DFT results

BN: monolayer hexagonal BN with 2 C and 1 Si added, and 1 B and 1 N removed, structure 1cf736 was studied in our DFT code (PBEsol), where its energy referenced to the starting point equals -3.03 eV. Within HSE06, magnesium aluminate spinel (Fd3̄m, No. 227) is found to have a theoretical energy gap of 7.18 eV. F–Si(O)(O)–Si–H dimers at −1% strain was studied in VASP (PBE, initial state), where its ΔEB(Si 2p) of the left atom equals 1.71 eV and its Si 2p XPS shift of the right-hand atom equals -0.08 eV. Within r²SCAN, a (101̄1)-oriented surface of Ca₂RhSi₃ (P6/mmm, No. 191) is found to have a surface energy σ of 1.13 J m-2. Within r2SCAN+rVV10, BaRhIrSb2 (I-4m2) is found to have an atomic volume of 24.5 Å³/atom. theta-CuGa₂ was studied in r²SCAN, where its ρ_calc equals 7.40 g cm⁻³, its energy above the convex hull of competing phases equals 20 meV atom⁻¹, its energy of cohesion equals 3.27 eV atom⁻¹ and its DOS(EF) equals 0.24 per eV per atom. Within r2SCAN+rVV10, a (001)-oriented surface of Cs₃TeI (P2₁/m, No. 11) is found to have a surface energy σ of 0.14 J m-2. CCH|Si1Ge3Si1|H at +0.5% strain with 4×10¹² holes per cm² was studied in our DFT code (LDA, charged gate), where its electric-field-induced change in Eg equals -26 meV, its gate voltage equals 0.962 V and its capacitive equivalent thickness equals 2.20 nm. Within RPBE, a (0001)-oriented surface of WFeP₂ (P6₃/mmc, No. 194) is found to have an Ead of C using RPBE of 2.32 eV, an Ead of O using RPBE of -0.48 eV and a RPBE adsorption energy difference E_ads(C) − E_ads(O) of 2.80 eV. Within r2SCAN+rVV10, Cs₂PdI₂Cl₄ (I4/mmm, No. 139) is found to have a magnetic moment per atom of 0.00 μB per atom. ordered AlAs₀.₈P₀.₂ (Cmc2₁, No. 36) was studied in HSE06, where its theoretical energy gap equals 2.44 eV. TlNi₂S₂ (I4/mmm, No. 139) was studied in PBE, where its magnetic moment per atom equals 0.00 μB per atom.